First-principles data

1. TaOsAgO6 [P312], +1% biaxial strain in the (0001) plane: GGA-PBEsol near-Fermi-level density of states (DOS, window half-width ≈ 0.2 eV) 0.458 states/eV per atom, spin polarization ratio near the Fermi energy 28.78 %, highest spin magnetic moment among all atomic sites 1.214 Bohr magnetons, strain energy E$_{s}$ 1.731 meV atom⁻¹, half-trace of the in-plane stress tensor (compression negative) 2.453 GPa
2. RuFe$_{2}$ZnC [P4/mmm], at 15 GPa: GGA-PBEsol near-Fermi-level density of states (DOS, window half-width ≈ 0.2 eV) 0.742 states/eV per atom, spin polarization ratio near the Fermi energy -9.21 %, highest spin magnetic moment among all atomic sites 1.605 Bohr magnetons, E$_{MCA}$ (positive: easy axis, negative: easy plane) 0.097 meV atom⁻¹, magnetocrystalline anisotropy energy per unit volume (positive values favor an easy axis) 1.473 MJ/m³, orbital magnetic moment μ$_{L}$ of the most magnetic species 0.041 Bohr magnetons
3. Co2PtNiSi2 [P-4m2]: r²SCAN near-Fermi-level density of states (DOS, window half-width ≈ 0.2 eV) 0.532 states/eV per atom
4. Ta$_{2}$HfSiC$_{4}$ [P3m1], on the lattice of Ta2TiSiC4: GGA-PBEsol near-Fermi-level density of states (DOS, window half-width ≈ 0.2 eV) 0.420 states/eV per atom, G$_{H}$ 43.71 GPa, Young's modulus (Voigt–Reuss–Hill average) 123.3 GPa, second-order elastic constant C$_{11}$ 335.4 GPa, second-order elastic constant C$_{12}$ 180.3 GPa, second-order elastic constant C$_{13}$ 218.1 GPa